{"formula": "Ta4WC5", "case": "(100) film, about 14 Å thick ({211} on the underlying cubic axes), with Nb for the outermost Ta", "xc": "HISS", "electron work function [eV]": 3.92}
{"formula": "In3GaAs3Sb", "sg": "Amm2", "xc": "TPSSh", "calculated largest Eg near the Fermi energy [eV]": 0.227, "calculated energy gap between occupied and unoccupied states [eV]": 0.227}
{"formula": "YPo", "sg": "Fm-3m", "xc": "optB86b-vdW", "near-Fermi-level density of states (DOS, window half-width ≈ 0.4 eV) [states/eV per atom]": 0.650}
{"formula": "PrZnSbO(101) slab", "sg": "P4/nmm", "case": "thickness t = 7.5 Å", "xc": "DFT-PBEsol", "specific surface energy [J m⁻²]": 0.68}
{"formula": "Sr2Cu3NiAs4", "sg": "P-4m2", "case": "neutral As vacancy (site 2 of 3), 30-atom cell, from the pure elements", "xc": "r2SCAN+rVV10", "energy of formation [eV]": 0.70}
{"formula": "scandium palladium antimonide Sc3Pd12Sb", "sg": "P4/mmm", "case": "neutral C at an interstitial site, 32-site supercell, all Δμ = 0 relative to the elemental phases", "xc": "DFT (r2SCAN)", "energy of formation [eV]": 1.68}
{"formula": "copper germanide Cu2Ge", "sg": "P4/nmm", "case": "neutral Cu-on-Ge antisite, 24-atom host supercell, Cu-rich regime", "xc": "hybrid DFT (HSE06)", "remark": "doubtful: it includes the strain energy of another functional's geometry", "energy of formation [eV]": 0.72}
{"formula": "Y2Se2Te", "sg": "Immm", "case": "P on the Te site, on 1 of 7 sublattice sites", "xc": "r2SCAN+D3(BJ)-ATM", "net spin magnetic moment per cell [Bohr magnetons]": 1, "maximum site-projected spin moment [Bohr magnetons]": 0.624}